DFT results

Calculations on ordered Ga0.6Al0.4P0.8As0.2 (#160) with DFT (PBE) (remark: doubtful) yield a mean electron mass of 0.12 electron masses.